Calculated properties

PBE0-D3(BJ)//ωB97X-D3(BJ) predicts that the electron-induced dipolar dissociation of gaseous Nb(SH)₅ into Nb(SH)₄⁺ and SH⁻ (remark: not checked against measurements) has a thermodynamic threshold (T = 0 K) of 7.14 eV.

r2SCAN-D4//ωB97X-D3(BJ) predicts that the gas-phase dissociative electron attachment e⁻ + ZrMeCl3 → ZrCl3⁻ + CH3 (remark: not checked against measurements; a ground state's spin is unsure) has a thermodynamic threshold (T = 0 K) of 1.56 eV.

r2SCAN-D4//ωB97X-D3(BJ) gives the gas-phase dissociative ionization e⁻ + MoF5(NHMe) → MoF4(NHMe)⁺ + F + 2 e⁻ (remark: not checked against measurements) a thermodynamic threshold (T = 0 K) of 12.44 eV.

B2GP-PLYP-D3(BJ)//ωB97X-D3(BJ) predicts that the gas-phase dissociative ionization e⁻ + BMe2(PH3) → BMe2 + PH3⁺ + 2 e⁻ (remark: not checked against measurements) has a thermodynamic threshold (T = 0 K) of 10.58 eV.

ωB97M-V//ωB97X-D3(BJ) gives the gas-phase ion-pair formation e⁻ + Me2S2 → CH3SSCH2⁺ (rearranged) + H⁻ + e⁻ (parent molecule: dimethyl disulfide) (remark: not checked against measurements) a thermodynamic threshold (T = 0 K) of 10.04 eV.

B2GP-PLYP-D3(BJ)//ωB97X-D3(BJ) predicts that the gas-phase dissociative ionization e⁻ + MoCp(NH2) → Mo(NH2) + Cp⁺ + 2 e⁻ (remark: not checked against measurements; a structure keeps a stray imaginary mode) has a thermodynamic threshold (T = 0 K) of 12.32 eV.

B2GP-PLYP-D3(BJ)//ωB97X-D3(BJ) predicts that the gas-phase dissociative ionization e⁻ + Ru(CO)3(PF3) → Ru(CO)3⁺ + PF3 + 2 e⁻ (remark: not checked against measurements) has a thermodynamic threshold (T = 0 K) of 9.62 eV.

r2SCAN-D4//ωB97X-D3(BJ) predicts that the gas-phase ion-pair formation e⁻ + InH2(hmds) → InH2⁺ + hmds⁻ + e⁻ (hmds: bis(trimethylsilyl)amido) (remark: not checked against measurements) has a thermodynamic threshold (T = 0 K) of 7.60 eV.

PBE0-D3(BJ)//ωB97X-D3(BJ) predicts that the gas-phase dissociative ionization e⁻ + SiH3(OAc) → SiH2(OAc)⁺ + H + 2 e⁻ (remark: not checked against measurements) has a thermodynamic threshold (T = 0 K) of 9.82 eV.

CCSD(T)//ωB97X-D3(BJ) gives gas-phase dissociative attachment (e + CoCl₂(OH₂) → Cl + CoCl(OH₂)⁻, anion made up of weakly associated fragments) (remark: not checked against measurements; a ground state's spin is unsure) a thermodynamic threshold (T = 0 K) of 3.16 eV.

PBE0-D3(BJ)//ωB97X-D3(BJ) predicts that the gas-phase dipolar dissociation e⁻ + NCl → N⁺ + Cl⁻ + e⁻ (remark: not checked against measurements) has a thermodynamic threshold (T = 0 K) of 14.18 eV.

r2SCAN-D4//ωB97X-D3(BJ) predicts that the gas-phase ion-pair formation e⁻ + SeH(tBu) → Se(tBu)⁺ + H⁻ + e⁻ (remark: not checked against measurements) has a thermodynamic threshold (T = 0 K) of 10.82 eV.

B2GP-PLYP-D3(BJ)//ωB97X-D3(BJ) predicts that the gas-phase EI fragmentation pathway SiF₃Cl + e⁻ → SiF₂Cl + F⁺ + 2e⁻ (remark: not checked against measurements) has a thermodynamic threshold (T = 0 K) of 24.20 eV.

CCSD(T)//ωB97X-D3(BJ) gives the gas-phase dissociative electron attachment e⁻ + InCl2(NMe2) → InCl2⁻ + NMe2 (remark: not checked against measurements) a thermodynamic threshold (T = 0 K) of -0.87 eV.

r2SCAN-D4//ωB97X-D3(BJ) gives the gas-phase ion-pair formation e⁻ + InH(OEt) → In(OEt)⁺ + H⁻ + e⁻ (remark: not checked against measurements) a thermodynamic threshold (T = 0 K) of 8.48 eV.

r2SCAN-D4//ωB97X-D3(BJ) gives the gas-phase dissociative electron attachment e⁻ + AlH2(vinyl) → AlH(vinyl)⁻ + H (remark: not checked against measurements) a thermodynamic threshold (T = 0 K) of 2.53 eV.